First-principles data

Q: What does transition-state theory on ωB97M-V//r2SCAN+rVV10 give for the reaction [C2H2N3]* + Mo(CO)6 → [C2H2N3]Mo(CO)5* + CO at a full inhibitor layer of 1,2,4-triazole (bound by triazole + NH2* → C2H2N3* + NH3; 3.4 per nm²), less one molecule per cell, on amorphous Si3N4 with surface densities of 4.3 NH2 and 4.3 NH per nm² (1.16 nm² slab cell, gas phase at 10 Pa) (remark: not checked against measurements; its edge-sharing tetrahedra may be unusually reactive; one patch of a glass that a learned potential made; the slab has a lower form; with estimated vibrations)?
A: The Ea(from adsorbed state, 250 °C) in the Arrhenius rate law is 1.26 eV, the log10 of the rate constant from the adsorbed state in s⁻¹ at 250 °C is 0.8, the log kb (base 10, backward reaction, s⁻¹) at 250 °C is 4.1, the Ea for desorption of the gaseous product (Arrhenius, 250 °C) is 0.21 eV, the log10(k_des/s⁻¹) of the gaseous product at 250 °C is 12.4 and the log10 of the probability of reaction per gas-surface collision at 250 °C is -9.1.